Simulation summary

Within optB88-vdW//r²SCAN+rVV10, the reaction [C2H3O2]* + Hf(NO3)4 → NO3* + [C2H3O2]Hf(NO3)3 at a full inhibitor layer of acetic acid (bound by AcOH + OH* → C2H3O2* + H2O; 3.4 per nm²) on a-SiO2 slab with 4.1 surface OH per nm² (simulation cell cross-section 1.45 nm²) (remark: not checked against measurements; one patch of a glass that a learned potential made; the slab has a lower form) is found to have a reaction energy (from the separated reactants to the adsorbed products) of -1.06 eV and a reaction energy (from the separated reactants to the separated products) of 0.34 eV.
Within rev-vdW-DF2//r²SCAN+rVV10, the reaction Si3H8(g) → Si2H5* + SiH3* (dissociative adsorption; the two halves go to facing atoms of two dimer rows) at whichever two nearby dimer atoms give the lowest path (bare Si and bare Si) on 2×1-reconstructed clean Si(001) (periodic surface cell, 2.36 nm²) (remark: not checked against measurements; a state with two lone dangling bonds may have a lower, spin-polarized form) is found to have a reaction energy (from the separated reactants to the product) of -2.04 eV.